WMoNbC3 in Pm by GGA-PBEsol (remark: doubtful: it relaxed to a cell whose proportions differ from the given one's by over 8%) -> Debye temperature ΘD from the average sound velocity 661.8 K
Ga2Ag2GeO6 in C2/m by r²SCAN -> Debye temperature ΘD from the average sound velocity 358.5 K
Ir2Y7Te2 in Imm2 by MACE-MPA-0 (machine-learned potential) -> Debye temperature ΘD from the average sound velocity 234.0 K
Al4InPAs4 in Cm by PET-OMAD-S+D3(BJ) (machine-learned potential) -> Debye temperature ΘD from the average sound velocity 340.9 K
CaSrBa2Te4 in P2/m by GGA-PBEsol -> Debye temperature ΘD from the average sound velocity 196.5 K
Cd5ZnO6 in P31m by GGA-PBEsol -> Debye temperature ΘD from the average sound velocity 232.2 K
SrScAgTe3 in P21/m by GGA-PBEsol -> Debye temperature ΘD from the average sound velocity 185.1 K
Y2Cs2S3Te in P3m1 by GGA-PBEsol -> Debye temperature ΘD from the average sound velocity 243.2 K